First-principles data

LAK on r2SCAN geometries gives an In atom (bonded to 6 O; 2.83 Å from the defect) at interstitial H (charge +1; as a hydroxyl; nearest metals Ga at 2.5 Å, In at 2.7 Å, In at 2.7 Å, In at 2.8 Å and Zn at 3.1 Å) in reduced-density amorphous InGaZnO₄ (ρ = 5.53 g cm⁻³) (remark: such values missed their lab check, which had only other elements; a learned potential made the glass) a ¹¹⁵In NQCC (C_Q) of 196 MHz.

r2SCAN predicts that an In atom (bonded to 6 O; 3.50 Å from the defect) at interstitial H (charge -1; as H on metal; nearest metals Ga at 1.7 Å, In at 1.9 Å, Zn at 2.2 Å, Ga at 3.0 Å and In at 3.4 Å) in amorphous InGaZnO_x (In/Ga/Zn molar ratio 3/1/2) (remark: such values missed their lab check, which had only other elements; a learned potential made the glass; the structure isn't a minimum in HSE06; usually not the lowest form at this charge) has a ¹¹⁵In NQCC (C_Q) of -169 MHz and an EFG asymmetry parameter η of 0.78.